Simulation summary

CaAg2SbS4 [I-4m2]
functional: r2SCAN
unscreened Drude plasma frequency ħω_p: 3.41 eV
minimum Drude plasma frequency over polarization directions: 1.86 eV
lowest plasmon excitation energy: 17.00 eV
solar absorptance of an opaque sample: 60 %
luminous transmittance of a 10 nm thick film: 59 %
spectral extent of optical hyperbolicity: 0.01 eV

CrPd5Pt2 [Pbam]
functional: r2SCAN
formation energy from the elements: -0.1 eV/atom

Pd2CeGeSi [I4mm, #107]
functional: r2SCAN
formation energy from the elements: -0.9 eV/atom

NiAuSn<sub>2</sub> [P-3m1]
functional: r2SCAN
remark: metallic, and in good metals electrons carry most of the heat
electronic part of the thermal conductivity at 300 K derived from the electrical resistivity via the W–F law: 68 W m-1 K-1
bulk-to-shear modulus ratio: 2.75
longitudinal acoustic velocity: 3.95 km s⁻¹
transverse elastic wave velocity v<sub>t</sub>: 1.95 km s⁻¹
average acoustic velocity: 2.19 km s⁻¹
θ<sub>D</sub>: 242 K
κ<sub>min</sub>: 0.60 W m-1 K-1

FrYbCdTe3 [Cmcm]
functional: r²SCAN+rVV10
density of electronic states at ε<sub>F</sub>: 0.67 per eV per atom

V<sub>2</sub>RhIr<sub>9</sub> [P4/mmm]
functional: r2SCAN
V 3d partial density of states at the Fermi level per eV per V atom: 0.85
Rh 4d partial density of states at the Fermi level per eV per Rh atom: 1.56
Ir 5d partial density of states at the Fermi level per eV per Ir atom: 0.62

Sr<sub>6</sub>As<sub>2</sub>PTe [P2<sub>1</sub>/c]
functional: r²SCAN+rVV10
density of states at the Fermi energy including spin-orbit interaction: 0.15 per eV per atom

SrPu<sub>2</sub>Se<sub>4</sub> [Cmcm]
functional: r²SCAN+rVV10
valence band edge splitting ΔE<sub>v</sub> between spin channels: 0.00 eV
absolute difference between majority- and minority-spin CBM energies: 0.18 eV

YPtAu<sub>2</sub> [I-4m2]
functional: r2SCAN
R(450 nm): 53 %
R(550 nm): 52 %
R(633 nm): 57 %
R(650 nm): 57 %

KCuPO<sub>4</sub> [Cmce]
functional: r²SCAN+U
average QTAIM charge of K: 0.89 e
average QTAIM charge of Cu: 1.23 e
average QTAIM charge of P: 3.85 e
average QTAIM charge of O: -1.49 e

V2CuSn [P4/mmm]
functional: r2SCAN
unscreened Drude plasma frequency ħω_p: 3.69 eV
minimum Drude plasma frequency over polarization directions: 3.44 eV
lowest plasmon excitation energy: 15.33 eV
solar absorptance of an opaque sample: 49 %
luminous transmittance of a 10 nm thick film: 19 %
spectral extent of optical hyperbolicity: 0.00 eV

YFeO<sub>4</sub> [I4<sub>1</sub>/amd]
functional: r²SCAN+U
magnetization M: 0.5 μ_B/atom